Calculated properties

MgCrPd6 (P4/mmm, no. 123)
functional: optPBE-vdW
near-Fermi-level density of states (DOS, window half-width ≈ 0.4 eV): 0.998 states/eV per atom
largest local spin magnetic moment μ_spin: 2.989 μ_B

Hf2TaSe3Te3 (P3m1)
functional: DFT-LDA
near-Fermi-level density of states (DOS, window half-width ≈ 0.4 eV): 0.383 states/eV per atom